TiPd₅Ge (P4/mmm) was studied in DFT-r2SCAN, where its density equals 10.04 g/cm³, its decomposition energy (negative if stable) equals -8 meV per atom, its cohesive energy equals 4.75 eV atom⁻¹ and its density of states at the Fermi energy equals 0.30 per eV per atom.
Within r²SCAN+rVV10, NbBr₂ (C2/m) is found to have a density of 4.76 g/cm³, a decomposition energy (negative if stable) of 46 meV per atom and a cohesive energy of 4.23 eV atom⁻¹.
Within RPBE, ZnNiGeO₄(0 0 1) (P4₁22) (slab: large) is found to have an adsorption energy of OH calculated with the RPBE functional of 0.48 eV.
Within HSE06, as a correction to r²SCAN, the (100) surface of Ca3Mn2O7 (Cmc21) is found to have an E_vac − EC (HSE06) of 2.36 eV and an IP_HSE06 of 5.05 eV.